First-principles data

* La-Ir-Al compound La<sub>2</sub>Ir<sub>7</sub>Al<sub>12</sub> (P-6): r2SCAN E<sub>f</sub> -0.93 eV/atom
* C<sub>8</sub>H<sub>20</sub>N<sub>6</sub>NiS<sub>2</sub> (P-1): r²SCAN+rVV10 energy separation between the two highest valence bands 0.21 eV
* Sr<sub>8</sub>ON<sub>4</sub> (F-43m): r²SCAN+rVV10 shifted to the HSE06 gap long-wavelength refractive index 2.97, high-frequency dielectric constant ε<sub>∞</sub> 8.82, n(589 nm) 2.60, optical absorption edge at 1 μm⁻¹ (direct transitions only) 1.03 eV, calculated energy difference ΔE (absorption onset minus band gap) 0.18 eV, optical absorption edge at 10 μm⁻¹ (direct transitions only) 1.08 eV
* Cs<sub>2</sub>Au<sub>2</sub>NpTe<sub>4</sub> (cesium gold neptunium telluride) (C2/m): r²SCAN+rVV10 abs(m<sub>spin</sub>) on Np (SOC) 3.37 Bohr magnetons, total spin moment M<sub>spin</sub> with spin–orbit coupling (SOC) 3.13 μB per formula unit